When hexagonal Sr3BPO3 (No. 194) is calculated with SevenNet-0 (machine-learned potential), the bulk modulus K is 49 GPa.
When trigonal Nd2O2Te (No. 164) is calculated with MACE-MPA-0 (machine-learned potential), the bulk modulus K is 78 GPa.